Computed values

Q: What does r2SCAN+rVV10 with independent particles and HSE06's gap, at long wavelengths give for Tl₂ZrF₆ (space group P3̄m1) (gap: HSE06, wavelength: 180, thickness: 500)?
A: The index of refraction n(λ → ∞) at the independent-particle level is 1.77 and the long-wavelength birefringence in the independent-particle approximation is 0.031.

Q: What does r2SCAN+rVV10 give for SrPrTeBr₃ (space group P4mm)?
A: The average volume per atom is 30.1 Å^3/atom.

Q: What does DFT (r2SCAN) give for SnIBr (space group P21/c)?
A: The optical dielectric constant is 5.83.

Measurements on GeSe (Pnma) find a density of 5.52 g/cm³ (orthorhombic) and a cohesive energy of 642 kJ/mol (heats of formation).
Task: estimate the r2SCAN+rVV10 result for α-GeSe (space group Pnma).
Answer: density ρ 5.40 g cm⁻³, formation energy with respect to competing phases 41 meV/atom and atomisation energy per atom 3.58 eV atom⁻¹

Experiment gives AgCl (Fm-3m) a cohesive energy of 533.3 kJ/mol (enthalpy of atomisation at 298 K). Experiment gives AgCl (cerargyrite, Fm-3m) a density of 5.56 g/cm³ (given as specific gravity).
Task: estimate the DFT (r2SCAN) result for silver chloride (space group Pm3̄m).
Answer: density ρ 6.08 g cm⁻³, formation energy with respect to competing phases 122 meV/atom and atomisation energy per atom 2.60 eV atom⁻¹

Q: What does DFT (r2SCAN) give for CoNi₂ZnN (space group P4/mmm)?
A: The density ρ is 8.19 g cm⁻³, the formation energy with respect to competing phases is -1 meV/atom, the atomisation energy per atom is 4.20 eV atom⁻¹ and the D(EF) is 0.35 per eV per atom.

Q: What does DFT (r2SCAN) give for YZn₃C (space group Cmcm)?
A: The net spin moment is 0.00 μ_B/atom.

Q: What does DFT (r2SCAN) give for Hf₃Zr₃RhIn₂ (space group P6̄2m)?
A: The formation energy from the elements is -0.42 eV atom⁻¹.

Task: estimate the r2SCAN+rVV10 result for Th2O2Te3 (space group P4mm).
Answer: net spin moment 0.00 μ_B/atom

Task: estimate the DFT (r2SCAN) result for NaLi₂H₃ (space group Immm).
Answer: formation energy from the elements -0.37 eV atom⁻¹

Q: What does DFT (PBEsol) give for rock-salt ScBi (space group Fm-3m)?
A: The intrinsic resistivity at 300 K is 17.9 uOhm cm.

Q: What does a fit to the RPA's screening (on r2SCAN's bands) give for silver thiophosphate (space group I4̄2m)?
A: The reciprocal screening length is 1.28 Å⁻¹.